According to HISS, Y₅SnSe₄ (100) (I4/m) (9.2 Å thick film) (remark: doubtful: it includes the strain energy of another functional's geometry) has a γ_surf of 0.8 J/m^2.
At the r²SCAN+SOC level, a neutral zirconium vacancy (VZr) (next to 2 Bi, 3 Ga and 10 Zr) in Zr₁₀Ga₃Bi₃ (P6̄2m) (periodic cell with 32 atoms) shows a near-Fermi-level density of states (DOS, window half-width ≈ 0.4 eV) of 0.609 states/eV per atom.
At the HSE06+D3(BJ) level, a bismuth dopant on a tellurium site (BiTe) in ordered W₀.₇₅Mo₀.₂₅S₁.₇₅Te₀.₂₅ (P3m1) (1/4 substitution) shows a calculated maximum bandgap in the neighbourhood of the Fermi energy of 0.256 eV and a calculated electronic gap between occupied and empty levels of 0.000 eV.
According to PBEsol, the (11-20) surface of ZrTiAs2 (R3m) (5.5 Å film) has a work function Φ of 4.2 eV.